Simulation summary

According to rev-vdW-DF2, InAsTe3 in P21/m has a total magnetic moment per atom of 0.00 Bohr magnetons per atom.